Ca2OCl2 in P-3m1 / r2SCAN+D3(BJ) / direction-averaged hole mass m_h (harmonic mean): 1.611 mₑ